{"compound": "Cs3F5", "space_group": "Fdd2, orthorhombic", "method": "HSE06", "calculated direct band gap [eV]": 2.52}
{"compound": "phenakite-type FLiBe", "method": "HSE06", "calculated direct band gap [eV]": 10.05, "calculated Eg (with SOC) [eV]": 10.04}
{"compound": "NaIn2PaBr8", "space_group": "P2/m", "method": "r2SCAN+rVV10", "calculated direct band gap [eV]": 0.47, "calculated Eg (with SOC) [eV]": 0.34}
{"compound": "LiLaO2", "space_group": "P21/c", "method": "GW (G0W0 from r2SCAN)", "calculated direct band gap [eV]": 5.99, "quasi-particle pole strength at the valence band top": 0.76, "quasiparticle weight at the conduction band minimum": 0.82, "calculated Eg (with SOC) [eV]": 5.71, "calculated Eg^dir (with SOC) [eV]": 5.99}